Calculated properties

| Compound | Symmetry | Case | Method | Electron affinity χ [eV] |
|---|---|---|---|---|
| YScO₃ (yttrium scandate) | R-3, no. 148 | (10-11) surface, 13.6 Å film | HSE03+SOC | 1.31 |